alpha-SnS / GW (G0W0 from r²SCAN) / calculated least direct gap: 1.69 eV / quasiparticle weight at valence top: 0.77 / quasiparticle weight at conduction bottom: 0.79 / calculated band gap with spin-orbit coupling: 1.36 eV / calculated least direct gap with spin-orbit coupling: 1.67 eV [measured: smallest direct gap = 1.3 eV (orthorhombic, bulk), band gap = 1.09 eV (orthorhombic, 300 K)]
Pt9InGa2 in P4/mmm / r²SCAN / mean Bader charge (Pt): -0.35 e / mean Bader charge (In): 1.14 e / mean Bader charge (Ga): 1.00 e
LaMn4B4 in P2/c / r²SCAN / field gradient Vzz (La): 24.0 ×10²¹ V/m² / field gradient's asymmetry (La): 0.15 / quadrupole coupling size (La): 120 MHz / highest NQR line (La): 25.6 MHz
In5Al in I4/mcm / r²SCAN / field gradient Vzz (Al): 1.05 ×10²¹ V/m² / field gradient's asymmetry (Al): 0.00 / quadrupole coupling size (Al): 3.73 MHz / highest NQR line (Al): 1.12 MHz
SrCaLa2Te4 in P2/m / r²SCAN+rVV10 / electrons per atom (filled shells, La 5d): 2.2 / electrons per atom (filled shells, La 4f): 0.2 / band centre from the Fermi level (filled shells, La 4f): -2.43 eV / electrons per atom (filled shells, Te 5s): 1.7 / band centre from the Fermi level (filled shells, Te 5s): -12.18 eV / electrons per atom (filled shells, Te 5p): 4.8
AlS in R-3m / r²SCAN+rVV10 / mean Bader charge (S): -1.58 e
Hf2Rh in Fd-3m / r²SCAN / plasma frequency: 2.19 eV / rms Fermi velocity: 2.20 ×10⁵ m/s / resistivity times mean free path: 23.6 ×10⁻¹⁶ Ω m²
Ti2Pd9Al in P4/mmm / r²SCAN / unscreened plasma energy of free electrons: 2.72 eV / least unscreened plasma energy over polarisations: 2.47 eV / lowest plasmon: 20.93 eV / plasmonic quality −ε1/ε2 at 633 nm: 0.05 / sunlight absorbed by an opaque piece: 38 % / daylight through a 10 nm film: 12 %